Zr6Sc2Mg2C3N7 (Cmmm, orthorhombic) by LDA → bulk elastic modulus 239 GPa
Al6BeLi4SiO8N4 (Pmn2_1, orthorhombic) by r²SCAN+rVV10 → bulk elastic modulus 137 GPa